DFT-HSE06 predicts that hexagonal AuZn5 [#189] ((0001) biaxial strain, ε = -1.5%) has a theoretical electronic band gap of 0.0 eV. DFT (LDA) predicts that chalcopyrite copper indium ditelluride (remark: doubtful: the gap is so narrow that the bands may be crossed or inverted) has a theoretical electronic band gap of 0.1 eV. In experiments on it, the band gap is 0.97 eV (single crystal, 300 K, direct, n-type, In-annealed, optical absorption).